Within DFT-PBEsol, CdNiTe2 (R-3m) is found to have a DOS within ~0.2 eV of E_F of 0.544 states/eV per atom and a mean Fermi velocity ⟨v_F⟩ of 6.183 10⁵ m/s.